Within r2SCAN+rVV10, the Sr2Pd2Sb (110) surface (C2/c) is found to have a work function Φ of 2.1 eV. Within HSE06 hybrid DFT, Er2GeO5 (C2/c) (remark: 4f moments left out) is found to have a total magnetic moment per atom of 0.0 μB per atom. Within r2SCAN meta-GGA, the MgAl2Te4 (100) surface (I-4) is found to have an IP of 5.6 eV. BeCdGe2Sb4 (I-4) was studied in the study of doping limits (r2SCAN, against HSE06's band edges), where its n-type pinning energy below the CBM equals 0.03 eV and its E_F − E_V at the p-type doping limit equals -0.26 eV.